DFT results

Within r²SCAN on rescaled PBEsol geometries, (110) cleavage through a layer of substitutional Sn on Fe sites in Fe in Im-3m (4.55 Sn atoms/nm² (1 per 4 primitive surface cells), charge-neutral supercell, cleaved between atomic layers 1.97 Å apart) (remark: not checked against measurements) is found to have a change in the work of rigid separation from the pure host value, per tin atom of -1.25 eV, an ideal cleavage strength (rigid separation, estimated at the opening where the PBEsol stress peaks) of 29.8 GPa and a relative change in cohesive strength vs. the pure crystal (estimated at the separation where the PBEsol traction peaks) of -10.0 %.